DFT results

We ran DFT-r2SCAN on the (33-65) twin boundary in WC-type TaN (remark: a lower structure may exist) and found that its largest interstitial void radius, measured to the nearest nucleus is 2.19 Å.